Formula, Space group, Case, Functional, Result
CrNbMo2C2, "P3m1, trigonal", -, GGA-PBEsol, "density of states within about 0.2 eV of the Fermi level 0.537 states/eV per atom; Drude plasma energy (mean over directions) 4.553 eV; Drude plasma energy (in the basal plane) 4.609 eV; Drude plasma energy (along c) 4.438 eV; resistivity times mean free path, ρλ (mean over directions) 10.66 10⁻¹⁶ Ω m²; resistivity times mean free path, ρλ (in the basal plane) 9.873 10⁻¹⁶ Ω m²"
Ba2TiRuO6, "Fm-3m, cubic", -, optB86b-vdW, density of states within about 0.2 eV of the Fermi level 0.270 states/eV per atom; spin polarisation near the Fermi level -69.82 %; largest spin moment on one atom 1.352 μB
MoMnAl, I4mm, -, optB88-vdW, density of states within about 0.2 eV of the Fermi level 0.489 states/eV per atom; mean Fermi velocity 3.337 10⁵ m/s
NbMo3C2N2, "Pm, monoclinic", "(010) biaxial strain, ε = -1.6%", LDA, "density of states within about 0.2 eV of the Fermi level 0.263 states/eV per atom; energy relative to the unstrained cell 13.95 meV/atom; mean in-plane stress, positive in tension -13.66 GPa"
RhRu2Al3, "P-3m1, trigonal", -, WC, density of states within about 0.2 eV of the Fermi level 0.532 states/eV per atom
MoNi2Al, "Fm-3m, cubic", -, GGA-PBE, density of states within about 0.2 eV of the Fermi level 0.805 states/eV per atom; mean Fermi velocity 3.329 10⁵ m/s
VS2, -, sheet, GGA-PBEsol, density of states within about 0.2 eV of the Fermi level 0.678 states/eV per atom; spin polarisation near the Fermi level 0.33 %; largest spin moment on one atom 0.261 μB
La, "Im-3m, cubic", P = 4 GPa, r²SCAN, density of states within about 0.2 eV of the Fermi level 2.596 states/eV per atom; mean Fermi velocity 3.288 10⁵ m/s
cubic NbN, -, P = 10 GPa, rev-vdW-DF2, density of states within about 0.2 eV of the Fermi level 0.438 states/eV per atom; mean Fermi velocity 8.857 10⁵ m/s
Nb4CN3, Cmmm, -, r²SCAN, density of states within about 0.2 eV of the Fermi level 0.371 states/eV per atom
PbTiO2Te, Pmm2, -, GGA-PBEsol, density of states within about 0.2 eV of the Fermi level 0.111 states/eV per atom
Cu2HgSnO4, "I-42m, tetragonal", -, GGA-PBE, density of states within about 0.2 eV of the Fermi level 0.481 states/eV per atom; spin polarisation near the Fermi level -39.57 %; largest spin moment on one atom 0.104 μB
SrAl2Ag, "P4/mmm, tetragonal", -, PBE+D3(BJ), density of states within about 0.2 eV of the Fermi level 0.311 states/eV per atom
D019 V3Sn, "P6_3/mmc, hexagonal", P = 4 GPa, MS2, density of states within about 0.2 eV of the Fermi level 1.093 states/eV per atom
ZrAs, "F-43m, cubic", -, WC, density of states within about 0.2 eV of the Fermi level 0.688 states/eV per atom; mean Fermi velocity 4.361 10⁵ m/s; energy relative to the P63/mmc structure 825.8 meV/atom
IrNi3Ge2Si2, "Pm, monoclinic", -, r²SCAN, density of states within about 0.2 eV of the Fermi level 0.264 states/eV per atom
ordered In0.5Ga0.5Bi, "R3m, rhombohedral", fixed InGaSb2 cell, optB86b-vdW, density of states within about 0.2 eV of the Fermi level 0.084 states/eV per atom
SrCaHfIrO6, "I-4, tetragonal", -, r²SCAN, density of states within about 0.2 eV of the Fermi level 0.339 states/eV per atom; spin polarisation near the Fermi level -90.57 %; largest spin moment on one atom 0.623 μB
HfTaN2, "P4/mmm, tetragonal", -, r²SCAN, density of states within about 0.2 eV of the Fermi level 0.382 states/eV per atom; mean Fermi velocity 9.424 10⁵ m/s
GeSi2C2Sn, "Cm, monoclinic", -, GGA-PBE, density of states within about 0.2 eV of the Fermi level 0.098 states/eV per atom
ordered W0.5Mo0.5N, "Pmm2, orthorhombic", under uniaxial strain of +1.5% in the [100] direction, WC, density of states within about 0.2 eV of the Fermi level 0.532 states/eV per atom; mean Fermi velocity 5.320 10⁵ m/s
WReS4, P-6m2, -, optB88-vdW, density of states within about 0.2 eV of the Fermi level 0.560 states/eV per atom; spin polarisation near the Fermi level 13.55 %; largest spin moment on one atom 0.340 μB
Ga2AlNSb2, I-4m2, -1% biaxial strain in the (110) plane, GGA-PBE, "density of states within about 0.2 eV of the Fermi level 0.317 states/eV per atom; energy relative to the unstrained cell 1.072 meV/atom; mean in-plane stress, positive in tension -0.775 GPa"
CsTiSSe, "Pmm2, orthorhombic", -, LDA, density of states within about 0.2 eV of the Fermi level 0.850 states/eV per atom; mean Fermi velocity 1.439 10⁵ m/s; spin polarisation near the Fermi level 55.79 %; largest spin moment on one atom 0.670 μB